First-principles data

Pd solute at the Σ17 (530)[001] symmetrical tilt GB in bcc Mo, substituting for Mo 3.0 Å from the boundary plane, one solute atom per 0.87 nm²
functional: r2SCAN
remark: this method missed its lab check
segregation energy from a substitutional site in bulk Mo (negative if bound): -0.73 eV